- C12H18 [P-1, #2]: r2SCAN+rVV10 energy separation between the two highest valence bands 0.39 eV
- VMnSi [P-62m, #189]: DFT (r2SCAN) total magnetic moment per atom 0.00 μ_B/atom
- Ni5GeTe2 [I4/mmm, #139]: r2SCAN+rVV10 mean net atomic charge of Ni from Bader analysis -0.03 e, mean net atomic charge of Ge from Bader analysis 0.20 e, mean net atomic charge of Te from Bader analysis -0.04 e
- V2W5Cr [Pbam]: DFT (r2SCAN) occupation n_3d per V atom 3.9, V 3d-band center vs. EF (occupied states) -1.75 eV, occupation n_5d per W atom 5.0, W 5d-band center vs. EF (occupied states) -2.72 eV, occupation n_3d per Cr atom 5.2, Cr 3d-band center vs. EF (occupied states) -1.81 eV
- Sc2VGaN [P4/mmm, #123]: DFT (r2SCAN) E_form -1.10 eV atom⁻¹
- Ti2FeRh [P4/mmm, #123]: DFT (r2SCAN) L* (CIELAB colour) 77, CIE a* 3, b* (CIELAB color) 5, CIELAB chroma 6
- BaCeCuS4 [P2_1/m, #11]: DFT (r2SCAN) Bader volume averaged over Ba sites 26.0 Å³, Bader volume averaged over Ce sites 18.3 Å³, Bader volume averaged over Cu sites 12.2 Å³, Bader volume averaged over S sites 26.0 Å³
- La2TeO5 [P21/c]: r2SCAN shifted to the HSE06 gap long-wavelength refractive index 2.08, electronic dielectric constant 4.33, refractive index at 589 nm 2.14, double refraction at long wavelengths 0.104, birefringence at 589 nm 0.115, Abbe no. 27